| compound | space group | theory | average volume per atom [Å^3/atom] |
|---|---|---|---|
| monoclinic TlTaI6 | C2/c | r2SCAN+rVV10 | 39.2 |